Computed values

β-phase Si<sub>3</sub>N<sub>4</sub> (0001) surface with areal densities of 6.0 NH<sub>2</sub>/nm² and 6.0 NH/nm², band of the antisymmetric N-H stretch of weakly hydrogen-bonded NH2 bonded to Si (5 modes per cell) at the reacting site after the step N-H* + MoF6 → N-MoF5* + HF, supercell cross-section 1.5 nm² by r2SCAN+rVV10 (remark: such values missed their lab check in r2SCAN+rVV10; other bonds also changed, which the equation doesn't show; the product may have lower forms; rough for a hydrogen-bonded group) → anharmonic wavenumber (Morse estimate) 3451 cm-1
SiO<sub>2</sub>(101) (α-cristobalite, 4.9 single silanols/nm²), band of the O-H stretch of weakly hydrogen-bonded OH bonded to Si (3 modes per cell) at the reacting site before the step Mg-O-H* + HfCl4 → Mg-O-HfCl3* + HCl (earlier: MgCp2 binds at O-H and loses Cp as CpH, then H2O replaces the grafted group's Cp with OH, releasing CpH), supercell cross-section 1.6 nm² by r2SCAN+rVV10 (remark: such values missed their lab check in r2SCAN+rVV10; other bonds also changed, which the equation doesn't show; rough for a hydrogen-bonded group) → anharmonic wavenumber (Morse estimate) 3456 cm-1
hydroxylated α-Al<sub>2</sub>O<sub>3</sub>(0001) with a bridging OH density of 15.3 nm⁻², band of the O-H stretch of hydrogen-bonded OH bonded to two Al (the higher in wavenumber of 2 such; one mode per cell) at the reacting site after the step O-H* + SiPh(OMe)3 → O-SiPh(OMe)2* + MeOH, supercell cross-section 1.4 nm² by r2SCAN+rVV10 (remark: such values missed their lab check in r2SCAN+rVV10; the product may have lower forms; rough for a hydrogen-bonded group) → anharmonic wavenumber (Morse estimate) 3571 cm-1
amorphous InGaZnO<sub>4</sub> with a surface OH density of 6.9 nm⁻², band of the O-H stretch of hydrogen-bonded OH bonded to Ga (one mode per cell) at the reacting site before the step O-ZrCl3* + H2O → O-ZrCl2(OH)* + HCl (earlier: ZrCl4 binds at O-H and loses Cl as HCl), supercell cross-section 1.2 nm² by r2SCAN+rVV10 (remark: such values missed their lab check in r2SCAN+rVV10; one small patch, and a learned potential made the glass; other bonds also changed, which the equation doesn't show; rough for a hydrogen-bonded group) → anharmonic wavenumber (Morse estimate) 3448 cm-1
amorphous HfO2 with 6.7 OH per nm², band of the O-H stretch of weakly hydrogen-bonded OH bonded to two Hf (one mode per cell) at the reacting site after the step O-H* + O-HfCl3* → (O)2HfCl2* + HCl (earlier: HfCl4 binds at O-H and loses Cl as HCl), 1.2 nm² cell by r2SCAN+rVV10 (remark: such values missed their lab check in r2SCAN+rVV10; one small patch, and a learned potential made the glass; the product may have lower forms; rough for a hydrogen-bonded group) → anharmonic wavenumber (Morse estimate) 3434 cm-1